Computed values

According to r2SCAN with half a core hole, an O atom (of a hydroxyl; neighbours In at 2.20 Å (which has 5 O), Zn at 2.27 Å (4 O), In at 2.49 Å (6 O); H at 0.977 Å; 0.98 Å from the defect) at interstitial H (charge +1; as a hydroxyl; nearest metals Zn at 2.6 Å, In at 2.6 Å, In at 2.6 Å, Zn at 3.0 Å and Ga at 3.0 Å) in amorphous In-Ga-Zn-O (In:Ga:Zn = 2:1:1) (broadening width 1 eV, energies corrected to reproduce the experimental peak in ZnO) (remark: such values missed their lab check; a learned potential made the glass) has an onset of the O K-edge absorption (where the cross-section reaches 0.25 Mb) of 532.63 eV, a centroid of the O K-edge absorption (over 528 to 548 eV) of 539.36 eV and a peak energy of the O K-edge absorption (the only peak) of 538.1 eV.